Computed values

Ti2NiAl3, (10-10) film, about 9 Å thick (on the ordered crystal's own axes) by PBEsol → workfunction 4.1 eV
RuCuZn₂ (R3̄m), (112̄0) surface plane, 13.4 Å thick layer by PBEsol → workfunction 4.2 eV
Ra₂AuO₃ (Immm), (100) surface plane, 7.7 Å thick layer by HSE06 → workfunction 2.0 eV
Pt₄Pd₄Bi (I4/mmm), (100) surface plane, 12.7 Å thick layer by r2SCAN+SOC → workfunction 4.7 eV
SrMnSb₂ (P4/nmm), (101) surface plane, 8.1 Å thick layer by HSE06 (remark: not the ground state; doubtful) → workfunction 3.8 eV
Sc₃Pd₂Zn (P4/mmm), (110) surface plane, 7.0 Å thick layer by r2SCAN → workfunction 3.6 eV
Ta₂VFe₃ (P6₃/mmc), (101̄0) surface plane, 4.2 Å thick layer by r2SCAN (remark: doubtful) → workfunction 4.3 eV
HfAuN (Pmmn), (100) surface plane, 9.2 Å thick layer by PBEsol → workfunction 4.0 eV
Sr₃InAlSi₂ (Imm2), (010) surface plane, 11.9 Å thick layer by r2SCAN+SOC → workfunction 3.4 eV
VWAsP (Pmn2₁), (010) surface plane, 11.4 Å thick layer by r2SCAN+D3(BJ)-ATM → workfunction 4.9 eV
Y₃C₂ (P3̄m1), (112̄0) surface plane, 3.6 Å thick layer by r2SCAN → workfunction 2.1 eV
Ag₈In₃ (C2/m), (100) surface plane, 4.5 Å thick layer by r2SCAN+D3(BJ)-ATM+SOC → workfunction 4.1 eV
Hf₂Al (I4/mcm), (100) surface plane, 10.1 Å thick layer by PBEsol → workfunction 3.4 eV
MoSi₂ (Pnma), (001) surface plane, 8.4 Å thick layer by r2SCAN → workfunction 3.7 eV [lab value: MoSi2 (I4/mmm): work function 4.73 eV]
Ta3Mo (Pmma), (100) surface, 6.9 Å film by optPBE-vdW → workfunction 4.9 eV
RuSbAs (P2₁/c), (010) surface plane, 9.6 Å thick layer by PBEsol → workfunction 4.8 eV